First-principles data

TaVPd10 [C2/m, no. 12] by PET-OMat-S (machine-learned potential) → Hill shear modulus 70.25 GPa, Young's modulus E in the Hill approximation 185.2 GPa, isotropic Poisson ratio (VRH) 0.318, isotropic aggregate VP 4.729 km/s, S-wave velocity of the polycrystalline material 2.441 km/s, Debye temperature from elastic constants 328.4 K
AgCuPbSiTe4 [I-4] by PET-OMat-S (machine-learned potential) → Hill shear modulus 4.79 GPa, Young's modulus E in the Hill approximation 13.78 GPa, c11 58.16 GPa, c12 42.33 GPa, c13 33.45 GPa, c33 32.42 GPa
CaMg3La2 [P4/mmm] by MACE-MPA-0 (machine-learned potential) → Hill shear modulus 19.02 GPa, Young's modulus E in the Hill approximation 47.64 GPa, c11 46.58 GPa, c12 26.28 GPa, c13 25.26 GPa, c33 42.22 GPa
NaBaScWO6 [F-43m, no. 216] by MACE-MPA-0 (machine-learned potential) → Hill shear modulus 76.04 GPa, Young's modulus E in the Hill approximation 193.1 GPa, c11 252.6 GPa, c12 83.09 GPa, c44 70.71 GPa, isotropic Poisson ratio (VRH) 0.270